- N(CH3)2 ligand loss, Hf(N(CH3)2)(NH2)* → Hf(NH2)* + N(CH3)2*, on the Hf/N-terminated (100) face of HfN: optB88-vdW//rev-vdW-DF2 (remark: the same calculation in rev-vdW-DF2 missed its lab check) ETS − EIS, with the adsorbed reactant as initial state 1.72 eV
- zinc-blende ZnS (space group F-43m), Ge on Zn's site: r²SCAN with HSE06 band edges (remark: a charge may not be stable; the host's gap may be too narrow) (+/2+) defect level above the top of the valence band 1.44 eV, (+/2+) defect level below the bottom of the conduction band 1.94 eV, (0/+) defect level above the top of the valence band 1.67 eV, (0/+) defect level below the bottom of the conduction band 1.70 eV
- O_i near the a-HfO2/a-Al2O3 interface, 3.1 Å from interface 1 in a-HfO2, coordinated by 2 Hf and 1 O in the +2 charge state and by 3 Hf in the -2 charge state: HSE06 (remark: one site in one model; the defect moves or rebonds away from this site) total spin magnetic moment (q = -1) 1 μB, length of the shortest bond formed by the O atom, with Hf, charge state -1 2.199 Å, IAO charge of the O atom, charge state -1 -0.63 e, Hirshfeld spin moment of the O atom carrying the most spin, charge state -1 0.49 μB
- bare Al(111), band of the bend of CH bonded to two C (the 5th highest in wavenumber of 6 such; 3 modes per cell) at the reacting site after the step RuCp2 → Ru(C5H5)* + C5H5*, 1.1 nm² cell: rev-vdW-DF2 (remark: not checked against measurements; the product may have lower forms) IR intensity per cell with the field normal to the surface 0.2 km/mol